Computed values

Task: estimate the the study of adsorption in HSE06 (starting from r2SCAN's structures) result for fcc aluminium(111).
Answer: chlorine adsorption energy calculated with the HSE06 hybrid functional -1.191 eV